Calculated properties

- Tl(IO3)(SeO4) in P-1, #2: the RPA on formation and cohesion (on r2SCAN's orbitals) cohesive energy by the RPA 2.85 eV per atom